DFT results

* HfVS₃Se, freestanding sheet: rev-vdW-DF2 density of states within about 0.2 eV of the Fermi energy 0.492 states/eV per atom, spin polarisation in the vicinity of the Fermi level 49.44 %, highest spin moment of any atom 0.861 μB